DFT results

Q: What does HISS give for a Si dangling bond (backed by three Si, a model of the Pb1 centre) with added H near the interface of SiO2 on Si(001) (0.7 Å into the Si from interface 2) (remark: one site in one model; shallow levels aren't counted; a lower structure may be missing)?
A: The most stable charge state over the full Si bandgap is 0.00 e.

Task: estimate the HISS result for a Si dangling bond (backed by three Si) with added NH2 near the interface of HfO2 on Si(001) (0.6 Å into the Si from interface 1, the upper (001) face of Si against HfO2) (remark: one site in one model; shallow levels aren't counted; a lower structure may be missing; the passivant also bonds to other atoms).
Answer: most stable charge state over the full Si bandgap 0.00 e

Task: estimate the r²SCAN result for a Si dangling bond (backed by three Si, a model of the Pb1 centre) with P in place of the Si near the interface of Si4O5N2 on Si(001) (1.1 Å into the Si from interface 2) (remark: one site in one model; shallow levels aren't counted).
Answer: most stable charge state over the full Si bandgap 0.00 e

Q: What does TASK give for interstitial O near the interfaces of the HfO₂/SiO₂/Si(001) structure (6.5 Å into the Si from interface 1, the upper (001) face of Si against SiO2, bonded to 2 Si at charge 0) (remark: one site in one model; shallow levels aren't counted)?
A: The most stable charge state over the full Si bandgap is 0.00 e.